Computed values

A hydrogen atom occupying a phosphorus lattice site (H_P) in ZB InP (neutral, off-site H, vacancy–interstitial-like, defect concentration 1×10²⁰ cm⁻³) was studied in HSE06 (partly with r²SCAN force constants) + T-matrix and Boltzmann transport (remark: the same calculation in r2SCAN missed its lab check), where its loss of lattice thermal conductivity (LTC) at 300 K equals 74 % and its defect-induced thermal resistivity at 300 K equals 40 m K/kW.
Within HSE06 (partly with r²SCAN force constants) + T-matrix and Boltzmann transport, an interstitial boron atom (B_i) in 3C-SiC in #216 (charge +1, defect conc. 1E20 cm-3, w/o free-carrier scattering) (remark: the same calculation in r2SCAN missed its lab check on dopants that give free carriers; the defect's scattering is probably a little low; may not be converged in the phonon mesh; from a small supercell, whose images affect the defect strongly) is found to have a loss of lattice thermal conductivity (LTC) at 300 K of 41 % and a defect-induced thermal resistivity at 300 K of 1.3 m K/kW.
Within PBEsol (partly with r²SCAN force constants) + T-matrix and Boltzmann transport, an interstitial arsenic atom (As_i) in MgO in #225 (charge +3, defect conc. 1E20 cm-3, w/o free-carrier scattering) (remark: the same calculation in r2SCAN missed its lab check on dopants that give free carriers; the defect's scattering is probably a little low) is found to have a loss of lattice thermal conductivity (LTC) at 300 K of 47 % and a defect-induced thermal resistivity at 300 K of 16 m K/kW.
Interstitial Si in cubic BAs in F-43m (charge +2, no free-carrier scattering, 1e20 defects/cm³) was studied in PBEsol (partly with r²SCAN force constants) + T-matrix and Boltzmann transport (remark: the same calculation in r2SCAN missed its lab check on dopants that give free carriers; from a small supercell, whose images affect the defect strongly), where its loss of lattice thermal conductivity (LTC) at 300 K equals 89 % and its defect-induced thermal resistivity at 300 K equals 6.7 m K/kW.